LAK on r²SCAN geometries predicts that an O atom (bonded to 2 In, 1 Ga and 1 Zn at 1.98 to 2.15 Å) in glassy InGaZnO4 (quenched, defect-free, sample ID 1) (remark: such values missed their lab check; a learned potential made the glass) has a ¹⁷O C_Q of 1.61 MHz.